| formula | symmetry | theory | volume [Å³ per atom] |
|---|---|---|---|
| brownmillerite Ca2Cr2O5 | - | r²SCAN+U | 12.2 |
| LaCrSe3 | Pnma, no. 62 | r2SCAN | 22.8 |
| La4N2Se3 | C2/c, no. 15 | r²SCAN+rVV10 | 25.2 |
| CoCu2Al7 | P4/mnc, no. 128 | r2SCAN | 14.3 |
| PtB2S4O16 | P-1 | r²SCAN+rVV10 | 12.3 |
| Y2CoPdO6 | P21/c, no. 14 | r²SCAN+U | 11.4 |
| Sc5NCl8 | C2/m | r2SCAN | 20.7 |
| Mg2TeSe | R3m, no. 160 | r²SCAN+rVV10 | 29.6 |
| I2O5 | P21/c, no. 14 | r²SCAN+rVV10 | 15.0 |
| SrBr2·H2O | Pnma, no. 62 | r2SCAN | 19.0 |
| YCuZnP2 | P3m1, no. 156 | r2SCAN | 17.7 |
| CuNiCr2O8 | C2/m, no. 12 | r²SCAN+U | 11.7 |